Compound  System  Theory  Remark  Result
outward hopping of atomic S at the Ta(110) facet  1.6 S atoms/nm², from the most stable subsurface site within 2.15 Å of the surface to the most stable surface site  BEEF-vdW on rescaled rev-vdW-DF2 geometries  not checked against measurements; a host atom moved far off its site; the saddle leads to a state with a displaced host atom  overall energy barrier without zero-point correction 0.21 eV
(011̄2) surface of InF₃  ligand transfer F* + AlCl2(CH3) → Cl* + AlFCl(CH3), which hands Cl to a top In atom (originally bonded to 6 F), A = 1.17 nm² per surface cell  ωB97M-V//r2SCAN+rVV10  r2SCAN+rVV10 missed its lab check on barriers; no saddle was found; the barrier from the intact adsorbed state is unknown; the path is probably at a poor site  effective activation energy E_a,eff (largest uphill climb from any state to a later one, desorption included) 1.43 eV